DFT results

According to r2SCAN, of the electrons alone, at long wavelengths, Ca13Mg8Te7O42 (space group Cm, No. 8) has a refractive index of 1.853 and a birefringence of 0.021.

At the DFT-PBEsol level, Ba2Rh3Pd intermetallic (space group R-3m, No. 166) (wavelength: 633, thickness: 10) shows a chroma C* of 8, a share of sunlight that a flat surface absorbs of 42 %, a transmittance of daylight through a film 10 nm thick of 29 %, a width of the hyperbolic range of photon energy of 0.00 eV, a contrast of the reflectance between polarisations at 633 nm of 0 points and a mean absorption of a small sphere in water from 400 to 700 nm of 16.0 μm² per μm³.

According to r2SCAN, of the electrons alone, at long wavelengths, B2SO6 (space group C2, No. 5) has a birefringence of 0.067 and a refractive index of 1.575.

According to r2SCAN with independent particles and r2SCAN's gap, where absorption reaches 1 per μm, ilmenite NaBiO3 (space group R-3) (remark: by direct transitions alone, 0.36 eV above the indirect gap) has a photon energy at which absorption reaches 1 per μm of 2.08 eV.

At the hybrid DFT (HSE06) level, Ca5As3H (space group P6_3/mcm, No. 193) (spin polarization neglected) shows a calculated least direct gap of 1.16 eV and a density of 3.43 g/cm³.

According to DFT (r2SCAN), NaLi5As2 (space group P4/nmm) has an energy of formation of -0.74 eV/atom.

At the hybrid DFT (HSE06) level, RhReAs2Te2 (space group P-1, No. 2) shows a calculated band gap of 0.32 eV.

According to isotropic Eliashberg theory in PBEsol, CaIn5Sn2 intermetallic (space group P4/mmm, No. 123) has a superconducting temperature by isotropic Eliashberg theory of 4.8 K.